Computed values

* amorphous Ga2O3, Ga atom (neighbours O at 1.88, 1.88, 2.04 and 2.05 Å; H at 1.55 Å; nearest metal Ga at 2.89 Å; 1.55 Å from the defect) at an O vacancy holding one H (charge -1; as H on metal; the missing O was bonded to 3 Ga; nearest metals Ga at 1.5 Å, Ga at 1.8 Å, Ga at 2.2 Å, Ga at 3.3 Å and Ga at 3.4 Å): r²SCAN ΔSCF (remark: not checked against measurements; a learned potential made the glass; metals trap two of the electrons; without the cell's charged background, about 0.2 eV higher per unit of positive charge) ΔBE(Ga 2p) relative to the Ga mean in the defect-free film -0.49 eV